First-principles data

Formula, Case, Theory, Remark, Result
CO2 on Rh(100), -, rev-vdW-DF2, -, zero-point energy change on adsorption -0.02 eV; net Bader charge on the adsorbate -0.77 e; work function change on adsorption (one adsorbate per 1.16 nm²) 0.30 eV; highest harmonic wavenumber of the adsorbate 1382 cm-1
Co(tmeda)Cl2 adsorbed on Si-terminated CoSi2(111), tmeda: tetramethylethylenediamine, rev-vdW-DF2, "some starts fell apart, so it may be short-lived", zero-point energy change on adsorption 0.02 eV; net Bader charge on the adsorbate -0.73 e; work function change on adsorption (one adsorbate per 1.49 nm²) -1.34 eV